hybrid DFT (HSE06) run on Ga6ZnCd [P4/mmm, No. 123] finished: V/N = 18.6 Å³ per atom
DFT (r2SCAN) run on Ba4SeS2Te [Pmmm], +1.5% uniaxial strain along [001], other dimensions held finished: frequency of the lowest Γ-point optical mode (negative values denote imaginary frequencies) = 37.78 1/cm, average electronic part of the relative permittivity = 4.701, orientationally averaged refractive index in the long-wavelength limit = 2.168
optB88-vdW run on PbZnCu2Se4 [I-4, No. 82] finished: D(E) averaged from about 0.2 eV below to about 0.2 eV above EF = 0.309 states/eV per atom
hybrid DFT (HSE06) run on TiHf2C2 [R-3m, No. 166] finished: frequency of the lowest Γ-point optical mode (negative values denote imaginary frequencies) = 87.26 1/cm
DFT (r2SCAN) run on CuY2Ca [P4/mmm, No. 123] finished: D(E) averaged from about 0.2 eV below to about 0.2 eV above EF = 0.916 states/eV per atom, mean Fermi velocity ⟨vF⟩ = 2.886 10⁵ m/s, Drude ħω_p (rms average over x, y and z) = 2.869 eV, Drude plasma frequency for light polarized in the basal plane = 2.734 eV, Drude ħω_p (c-axis component) = 3.122 eV, product of resistivity and electron mean free path, averaged over directions = 21.62 10⁻¹⁶ Ω m²
DFT-PBEsol run on RhCo4 [I4/m, No. 87] finished: polycrystalline shear wave velocity = 3.261 km/s, elastic Debye temperature θD = 484.0 K
DFT-PBEsol run on aluminum selenide [Imm2, No. 44] finished: frequency of the lowest Γ-point optical mode (negative values denote imaginary frequencies) = 50.54 1/cm, lattice thermal conductivity (κxx + κyy + κzz)/3 at 300 K = 7.587 W/(m K), isotopically pure lattice thermal conductivity κ_pure at 300 K, averaged over x, y and z = 7.927 W/(m K)
DFT-PBEsol run on CuAg2SbS4 [I-42m, No. 121] finished: elastic constant C33 = 91.53 GPa, elastic constant C44 = 25.88 GPa, ν (Hill average) = 0.377, isotropic aggregate VP = 4.277 km/s, polycrystalline shear wave velocity = 1.902 km/s, elastic Debye temperature θD = 229.2 K
vdW-DF3-opt1 run on Hg3La2Sr [P4/mmm, No. 123], shear strain of +1.5% between the [100] and [001] directions finished: D(E) averaged from about 0.2 eV below to about 0.2 eV above EF = 1.011 states/eV per atom, total energy per atom referenced to zero strain = 0.515 meV atom⁻¹, σ_shear = 0.379 GPa
DFT (r2SCAN) run on Cs2MgPbSe4 [I-42m] (remark: without LO-TO splitting) finished: highest-frequency Γ mode without LO–TO splitting = 270 1/cm
optB88-vdW run on Ge5C3 [Cm, No. 8], +2% biaxial strain in (001), no Poisson relaxation finished: D(E) averaged from about 0.2 eV below to about 0.2 eV above EF = 0.102 states/eV per atom
hybrid DFT (HSE06) run on PtPd5Ta4 [Cmmm, No. 65] (remark: without LO-TO splitting) finished: highest-frequency Γ mode without LO–TO splitting = 205 1/cm